Computed values

Calculations on CsCl-type LiAu with DFT (PBE) yield a volume per atom of 15 A^3/atom.